Computed values

At the OFR2 level, Sc2Ag2AlIn (Pm, #6) (remark: doubtful: it includes the strain energy of another functional's geometry) shows a mixing energy relative to ScAgIn and ScAgAl in the P-6m2 structure of 11.88 meV per atom.